First-principles data

| crystal | symmetry | system | theory | remark | result |
|---|---|---|---|---|---|
| Ba2MgSbO6 | Fm-3m, no. 225 | - | r2SCAN+SOC | - | density of electronic states g(E) within roughly 0.4 eV on either side of the Fermi level 0.657 states/eV per atom |
| CaSnGeP2 | R3m | - | BEEF-vdW | doubtful | index of refraction n for 589 nm light 4.417 |
| Sr2PdCu3Sn4 | P-4m2 | neutral Cu vacancy (4-fold site), 30-atom cell | hybrid DFT (HSE06) | - | density of electronic states g(E) within roughly 0.4 eV on either side of the Fermi level 0.382 states/eV per atom |
| Cd4HgS2Se3 | R3m | - | DFT (r2SCAN) | - | heat of formation -0.66 eV/atom |
| PdNi7 | Fm-3m, no. 225 | gold replacing palladium (Au_Pd), 1/4 substitution | DFT (r2SCAN) | doubtful: the average over energy may be far from the value at the Fermi level itself, and can even change the other way | spin polarization near the Fermi level -74.38 % |
| CoPt4Ni3Si4 | Pm, no. 6 | neutral hydrogen at an interstitial site (H_i), 24 atoms/cell | DFT (r2SCAN) | - | density of electronic states g(E) within roughly 0.4 eV on either side of the Fermi level 0.241 states/eV per atom |
| InGa2AlAs4 | C2/m | neutral In-on-Ga antisite, 32-atom cell | hybrid DFT (HSE06) | - | density of electronic states g(E) within roughly 0.4 eV on either side of the Fermi level 0.287 states/eV per atom |
| BaPdP | I4_1md, no. 109 | (1 1 0) facet, 12.4 Å thick film | DFT (PBEsol) | - | density of electronic states g(E) within roughly 0.2 eV on either side of the Fermi level 0.535 states/eV per atom |
| ordered AlP0.5As0.5 | P3m1, no. 156 | neutral vacancy on the arsenic sublattice (V_As) (site 4 of 4), vs. pure elements, 64 atoms/cell | hybrid DFT (HSE06) | doubtful: it includes the strain energy of another functional's geometry | E_form 4.38 eV |
| ordered ZnSe0.5Te0.5 | I-42d, no. 122 | (1 1 0) facet, 6.2 Å thick film | SOGGA | - | CBM depth below vacuum 3.62 eV |
| Ir6CoGa5 | Immm | - | DFT (r2SCAN) | - | density of electronic states g(E) within roughly 0.4 eV on either side of the Fermi level 0.202 states/eV per atom; spin polarization near the Fermi level -4.44 %; maximum local spin moment 2.038 μB |
| Mg3YZn3 | P6_3/m, no. 176 | neutral magnesium-on-yttrium antisite (Mg_Y), vs. pure elements, 28 atoms/cell | PET-OMat-S (machine-learned potential) | - | E_form 0.89 eV |
| Na2ThF6 | P-31m, no. 162 | - | DFT (PBEsol) | doubtful | direction-averaged hole mass mh (harmonic mean) 7.955 m_0 |
| ScBr3 | - | free-standing 2D crystal | hybrid DFT (HSE06) | - | VBM depth below vacuum 8.12 eV |
| Nb10Si7 | P-31m, no. 162 | zinc replacing silicon (Zn_Si) (6-fold site), 1/14 substitution | DFT (r2SCAN) | - | density of electronic states g(E) within roughly 0.4 eV on either side of the Fermi level 0.470 states/eV per atom |
| Ta8Mo | I4/mmm, no. 139 | (1 1 0) facet, 13.9 Å thick film | DFT (r2SCAN) | - | mean nearest-neighbour distance 2.775 Å; film thickness (nucleus to nucleus) 11.49 Å; minimum distance between any two atoms 2.697 Å |